r²SCAN predicts that rhombohedral Zr2Ru3Sb2 in R3m (remark: signs depend on the cell's orientation) has a purely electronic Pockels coefficient r33 of -0.60 pm/V, a purely electronic Pockels coefficient r51 of -0.07 pm/V, a purely electronic Pockels coefficient r22 of -0.84 pm/V and a purely electronic Pockels coefficient r13 of -0.07 pm/V.